Task: estimate the DFT (r2SCAN) result for Ru2GeSi in P21/m.
Answer: electronic density of states near the Fermi level (within about 0.2 eV) 0.653 states/eV per atom

Q: What does DFT (LDA) give for Ge2As2Te5 in P-3m1, no. 164 ((0001) in-plane biaxial strain of -3%)?
A: The total energy per atom referenced to zero strain is 14.78 meV per atom and the half-trace of the in-plane stress tensor (compression negative) is -2.586 GPa.

Task: estimate the PBE0 result for rock-salt NaI.
Answer: computed lowest direct band-gap energy E_dir 5.361 eV
As measured, it has a band gap of 5.89 eV.

Q: What does rigid-ion Morse (force field) give for ordered Mg0.5Zn0.5O in P-4m2, no. 115 (under 12 GPa pressure)?
A: The volume is 11.0 Å3/atom.

Task: estimate the Stillinger-Weber (force field) result for ordered Cd0.5Hg0.5S0.5Te0.5 in R3m, no. 160 (remark: without LO-TO splitting).
Answer: ω_max(Γ) 328 cm^-1

Task: estimate the PBE+U result for KGdC2O6 in C2/c.
Answer: volume 14.0 Å3/atom

Task: estimate the PET-OMat-S (machine-learned potential) result for Zn7Se2Te5 in R3m, no. 160 ((0001) in-plane biaxial strain of -1.6%).
Answer: volume 27.2 Å3/atom

Q: What does DFT (PBEsol) give for an isolated sheet of WNbTe4?
A: The work function Φ is 4.99 eV.